Calculated properties

Q: What does rev-vdW-DF2//r²SCAN+rVV10 give for a neutral S atom on Si's site in clean Si(001)-2×1, calculated in a cell of four dimers (1.18 nm² cell) (remark: r2SCAN+rVV10 missed its lab check; the dopant has lost some of that site's bonds)?
A: The ΔE_seg (L9 → L6), <0 favourable is -0.16 eV.

Task: estimate the rev-vdW-DF2//r²SCAN+rVV10 result for a neutral As atom on Si's site in clean Si(001)-2×1, strained by +1.5% in its plane (2.44 nm² surface cell) (remark: r2SCAN+rVV10 missed its lab check; a carrier lies partly on the slab's underside; the reference's carrier lies at the surface, so it depends on that one's depth).
Answer: segregation energy L9 → L6, negative if segregation is favoured -0.1 eV